First-principles data

crystal	case	method	remark	energy of the transition state relative to the gas-phase reactant [eV]
decomposition of surface-bound MoCl4 to surface-bound MoCl3 and Cl on Mo(110) with 5.3 coadsorbed H atoms per nm²	surface cell area 1.12 nm²	optB88-vdW//rev-vdW-DF2	the same calculation in rev-vdW-DF2 missed its lab check on clean surfaces' barriers; the barrier may be too low, as DFT didn't follow the whole path; any barrier to entering the layer is left out	-5.32
cleavage of CH3CH(CH3)OH* into CH3CH(CH2)OH* and H* on the (111) face of rhodium predosed with 2.5 Me-amd per square nanometre	1.57 nm² cell, Me-amd: N,N'-dimethylacetamidinate	RPBE//rev-vdW-DF2	any barrier to entering the layer is left out	1.65
reaction Ru(Me-amd)2(CO)2* → Ru(Me-amd)(CO)2* + Me-amd* on Ru(0001) precovered with 1.9 Me-amd per nm²	1.59 nm² cell, Me-amd: N,N'-dimethylacetamidinate	RPBE//rev-vdW-DF2	-	2.33